Computed values

compound & symmetry & case & theory & remark & result \\
\hline
NbV$_{2}$C$_{2}$ & R$\bar{3}$m & - & WC & - & N(E) within ~0.4 eV of E$_{F}$ 0.546 states/eV per atom \\
Zr$_{4}$TiN$_{5}$ & I4/m & - & DFT-PBEsol & without LO-TO splitting & highest phonon wavenumber at q = 0 (without LO–TO splitting) 544 cm^-1 \\
Ca$_{2}$Al$_{7}$Ga & C222 & - & PET-MAD-S 1.6 (machine-learned potential) & doubtful: the cell and its end members may not have kept one structure & enthalpy of mixing ΔH$_{mix}$ from the I4/mmm end members CaAl$_{4}$ and CaGa$_{4}$ 9.585 meV/atom \\
Ca$_{5}$Ag & P4/mmm & (110) facet, 10.7 Å thick film & DFT-r2SCAN & - & electron work function 2.80 eV \\
Cd$_{3}$Ga$_{2}$GeO$_{8}$ & Cm & neutral vacant Cd site (VCd) (site 2 of 3), 28-atom host supercell, chemical potentials taken from the elemental phases & DFT (LDA) & doubtful: it includes the strain energy of another functional's geometry & E$_{form}$ 4.67 eV \\
Rh$_{3}$CuGa$_{4}$ & I4/mmm & (100) facet, 6.0 Å thick film & MACE-MPA-0 (machine-learned potential) & doubtful & surface energy 0.95 J/m² \\
Sn$_{2}$SO$_{3}$ & R$\bar{3}$m & - & MN15 & - & theoretical band-gap energy 4.70 eV \\
permingeatite (Cu$_{3}$SbSe$_{4}$) & - & Pd dopant on a Sb site (PdSb), 1-in-4 replacement & DFT-r2SCAN & - & cell length a 5.627 Å; c-axis lattice parameter 11.18 Å; average of the 4 shortest interatomic distances from the doping site 2.451 Å; volume change per atom -2.306 % \\
Zr2TiGeO8 & Imm2 & (100) surface, 9.9 Å film & DFT-HSE06 & - & surface energy 1.01 J/m² \\
Zr$_{4}$Zn$_{2}$S & C2/m & (010) facet, 9.4 Å thick film & DFT-r2SCAN & - & theoretical band-gap energy 0.00 eV \\
V$_{6}$AlSn & Pm$\bar{3}$ & neutral vacant Sn site ($\mathrm{Va_{Sn}}$), 32-atom host supercell, chemical potentials taken from the elemental phases & DFT-HSE06 & doubtful: it includes the strain energy of another functional's geometry & E$_{form}$ 3.90 eV \\
SrGe$_{2}$O$_{5}$ & C2/c & Rb dopant on a Sr site (RbSr), 1-in-4 replacement & DFT-PBEsol & - & total magnetic moment per cell 1 μ_B; largest single-site spin moment (m$_{max}$) 0.268 μ_B \\
Cu$_{2}$NiZnTe$_{4}$ & I$\bar{4}$2m & Cr dopant on a Cu site (CrCu), 1-in-8 replacement & DFT-r2SCAN & doubtful: the cells may be in different spin or electronic states, so their differences needn't come from the stated change & energy of substitution -0.09 eV \\
CaPdPtAu$_{4}$ & I$\bar{4}$m2 & - & DFT-r2SCAN & - & mean atomic volume 18.5 Å³/atom \\
Co$_{4}$PtNiAl$_{2}$ & C2/m & neutral vacant Co site (VCo) (next to 4 Al, 4 Co, 3 Ni and 1 Pt), 32 atoms per supercell & DFT-PBEsol & - & average nearest-neighbor outward relaxation at the defect site -0.010 Å; max. displacement of host atoms 0.124 Å \\
Ti$_{6}$Al$_{2}$O & Fm$\bar{3}$m & neutral vacant Ti site (VTi), 36-atom host supercell, chemical potentials taken from the elemental phases & DFT (LDA) & doubtful: it includes the strain energy of another functional's geometry & E$_{form}$ 2.78 eV \\